Computed values

Ba6In4NHOF24 [P1] | r2SCAN | volume: 14.6 Å³ per atom
rhombohedral Nb2O3 [R-3c, rhombohedral] | PBEsol | energy of formation: -2.26 eV per atom
orthorhombic Mg2WSe5 [Pca2_1, orthorhombic] | r2SCAN+rVV10 | volume: 23.6 Å³ per atom
orthorhombic La2V5Sb3 [Cmcm, orthorhombic] | r2SCAN+rVV10 | density: 6.73 g/cm³ | energy above competing phases: 160 meV/atom | cohesive energy: 4.72 eV/atom | states at Fermi level: 0.55 per eV per atom